Calculated properties

At the HSE06+D3 level, ScBr3 in P63/mmc shows a cell volume per atom of 33.2 A^3/atom. At the DFT (LDA) level, ZnAuGe in F-43m, cubic shows a cell volume per atom of 17.9 A^3/atom. At the DFT (r2SCAN) level, HfCsF<sub>5</sub> in Cm, monoclinic shows a cell volume per atom of 16.7 A^3/atom. According to DFT (r2SCAN), Au<sub>2</sub>CuK<sub>3</sub>As<sub>2</sub> in C2/m, monoclinic has a cell volume per atom of 26.4 A^3/atom.